Simulation summary

formula  symmetry  method  net magnetization [Bohr magnetons per atom]
TiSnO4  P-421m  r²SCAN  0.0
Mg4Rh7As6  Im-3m  r²SCAN  0.0
Cr₄₇ZrC₄₈  P6̄2m  r²SCAN  0.0
Pb₇Li₈K₈GeF₄₈  P312  PBE0  0.0
SbAsSe₃  Pnma  r2SCAN+D4  0.0
Ti₅Si₃  I4/mcm  r²SCAN  0.0
HfTi5C4  C2/m  PBEsol  0.0
MgLi₂GeTe₄  I4̄  r2SCAN+rVV10  0.0
SnZnSrSe₄  Ama2  r2SCAN+rVV10  0.0
Hg₃Mg₈CaS₁₂  P1  r2SCANh  0.0
SnInSc  Cmcm  r²SCAN  0.0
Ga₂Rh₃Sr  P6/mmm  r²SCAN  0.0
α-ZnP₂O₆  -  r²SCAN  0.0
Zr₅Ge₂Sb₂  Cmcm  r²SCAN  0.0
In₄IrBa  Pmma  r²SCAN  0.0
RuTh₃Te₂  Cmcm  r2SCAN+rVV10  0.0